When Ni5Pt2Co [Cmmm, No. 65] is calculated with DFT-PBEsol, the E_form is -0.06 eV per atom.
We ran mBEEF on Sn2Ga3PdCd3 [P-62m, No. 189] (remark: doubtful: it includes the strain energy of another functional's geometry) and found that its E_form is -0.07 eV per atom.
We ran rMS-RPBEl on KNaSrCaI6 [R3] (remark: doubtful: it includes the strain energy of another functional's geometry) and found that its E_form is -1.58 eV per atom.
When PtSrO3 [P6_322, No. 182] is calculated with DFT-r2SCAN, the E_form is -1.71 eV per atom.
We ran PET-OMat-S (machine-learned potential) on Al6NiIr3Co2 [Pm, No. 6] and found that its E_form is -0.77 eV per atom.
We ran MACE-MPA-0 (machine-learned potential) on Al4In2N3P3 [Cm, No. 8] and found that its E_form is -0.58 eV per atom.
We ran rev-vdW-DF2 on C22H12S4 [P-1, No. 2] (remark: doubtful: it includes the strain energy of another functional's geometry) and found that its E_form is 0.05 eV per atom.
We ran r²SCAN+SOC on Zn4Mg3Si2 [P-62m, No. 189] and found that its E_form is -0.06 eV per atom.